- Ga3 S6 Sc1(3-1-21) (space group P-31c): r²SCAN surface energy 0.37 J/m²
- Cd4 Hg2 K2 Se3 Te4 (space group P4_2nm), temperature: 300: Boltzmann equation in PET-MAD, on a structure that the potential relaxed and DFT didn't mean width of the phonons, as a share of their frequency, at 300 K by the Boltzmann equation in a learned potential 17.42 %
- Co1 Ga2 Mg1 (space group I4/mmm): r²SCAN largest atomic moment 1.23 μB, magnetisation 0.00 T, size of the spin polarisation at Fermi level 0.00 %, lead of parallel spins over the best other order -31 meV per magnetic atom
- MgZnBe2S4 (space group I-4), temperature: 300, grain: 20: Boltzmann equation in r²SCAN mean lattice thermal conductivity at 300 K by the Boltzmann equation in r2SCAN 16.67 W/(m K), lattice thermal conductivity in its worst direction at 300 K by the Boltzmann equation in r2SCAN 15.37 W/(m K), ratio of the best direction's lattice thermal conductivity to the worst's at 300 K by the Boltzmann equation in r2SCAN 1.13, mean width of the phonons, as a share of their frequency, at 300 K by the Boltzmann equation in r2SCAN 0.69 %, share of the lattice thermal conductivity that is tunnelling between modes at 300 K by the Boltzmann equation in r2SCAN 0.69 %, mean lattice thermal conductivity in r2SCAN at 300 K in grains of 20 nm 3.5 W/(m K)